Calculated properties

Calculations on rutile TiO2 in P42/mnm, no. 136 with r²SCAN0 yield a K0 of 259 GPa. Experiment gives TiO2 (P42/mnm) a bulk modulus of 215 GPa (rutile).